Computed values

## a free-standing (001) film of 3 cation layers cut from polar orthorhombic (Pca21) ZrO2, polar axis c, with 1 × (F⁻ added on the positive face and O replaced by F on the negative face) per 27 Å² cell
r2SCAN+rVV10 results
remark: the same calculation in HSE06 missed its lab check; the k-mesh can miss a band edge
ionisation energy (from the bulk band edge, polarization's positive face): 6.74 eV
ionisation energy (from the bulk band edge, polarization's negative face): 8.11 eV

## a free-standing (-101) film of 8 cation layers cut from monoclinic (P21/c) Hf0.5Zr0.5O2, Hf and Zr in alternate planes, with 5 H2O taken up on each face per 35 Å² cell
one-shot HSE06 on r2SCAN+rVV10 orbitals and geometries results
remark: this method missed its lab check; some molecules are loosely bound and turn easily; sensitive to the arrangement of H; the k-mesh can miss a band edge
ionisation energy (from the bulk band edge, mean of both faces): 7.01 eV